Computed values

| formula | space group | case | method | remark | total magnetic moment difference (cell with one vacancy minus perfect cell) [Bohr magnetons] |
|---|---|---|---|---|---|
| N4 Ta1 Zr4 | I4/m | neutral nitrogen vacancy | r²SCAN | - | 0.00 |
| barium triselenide | P-421m | neutral selenium vacancy | r2SCAN+rVV10 | - | 0.00 |
| Bi1 Sc4 Se3 | Pmmm | neutral selenium vacancy | r²SCAN | - | 0.00 |
| Ir4 Mn1 | I4/m | neutral iridium vacancy | r²SCAN | - | 0.31 |
| Cu1 Hg2 In1 Se4 | I-42m | neutral selenium vacancy | r2SCAN+rVV10 | - | 0.00 |
| Al2 Cu2 S3 Te1 | C2 | neutral tellurium vacancy | HSE06 | - | 0.00 |
| Er1 Pd3 Zn2 | P63/mmc | neutral zinc vacancy | r²SCAN | 4f moments left out | 0.00 |
| Ir1 Mn1 Zr1 | Imma | neutral iridium vacancy | r²SCAN | - | 0.00 |
| Al1 Ga1 Ni1 O4 | P4122 | neutral oxygen vacancy | r²SCAN | - | 0.00 |
| Ag2 Cd1 Sn1 Te4 | I-42m | neutral cadmium vacancy | r2SCAN+rVV10 | - | 0.00 |
| TlGaTe2 | I4/mcm | neutral Ga vacancy | r2SCAN+rVV10 | unsure | 0.00 |
| olivine-type LiScGeO4 | - | neutral oxygen vacancy | r²SCAN | - | 0.00 |
| MgCd2ZnS4 | I-42m | neutral Cd vacancy | r2SCAN+rVV10 | - | 0.00 |
| V5Ga2C3 | R-3m | neutral Ga vacancy | r²SCAN | - | 0.00 |
| GaO | Imm2 | neutral Ga vacancy | r²SCAN | - | 0.00 |
| Au1 Pt1 | R-3m | neutral gold vacancy | r²SCAN | - | 0.00 |
| spinel cobalt manganite | - | neutral oxygen vacancy | r2SCAN+U | - | 0.00 |
| Al1 N2 Ti1 | R-3m | neutral aluminum vacancy | r²SCAN | - | 0.00 |
| Magnéli phase V7O13 | - | neutral vanadium vacancy | r2SCAN+U | - | -5 |
| Cu2 Hg1 Se2 Sn1 Te2 | C2 | neutral selenium vacancy | r2SCAN+rVV10 | - | 0.00 |
| Ag1 Na3 S2 | Ibam | neutral sulfur vacancy | r²SCAN | - | 0.00 |
| K6 O7 Si2 | P21/c | neutral silicon vacancy | r²SCAN | - | 0.00 |
| Ca2 Fe1 N2 | C2/m | neutral nitrogen vacancy | r²SCAN | - | 1 |
| Cs1 Te3 Y1 Zn1 | Cmcm | neutral zinc vacancy | r2SCAN+rVV10 | - | 1.02 |
| Ag1 Te1 Y2 | Cmcm | neutral silver vacancy | r2SCAN+rVV10 | - | 1.01 |
| La3 Ru1 Sr1 | Pm-3m | neutral lanthanum vacancy | r²SCAN | - | 0.00 |
| Ge1 S1 Sc2 | R-3m | neutral sulfur vacancy | r²SCAN | - | 0.00 |
| beta-TaON | P21/c | neutral N vacancy | r²SCAN | - | 0.00 |
| C2 Nb1 Zr1 | R-3m | neutral carbon vacancy | r²SCAN | - | 0.00 |
| Hf3 O8 Sr2 | C2/m | neutral oxygen vacancy | r²SCAN | - | 0.00 |
| Al1 Ga7 N8 | P3m1 | neutral aluminum vacancy | r2SCAN+rVV10 | - | 3 |
| Li1 O6 Ru2 | P42/mnm | neutral oxygen vacancy | r²SCAN | - | 0.10 |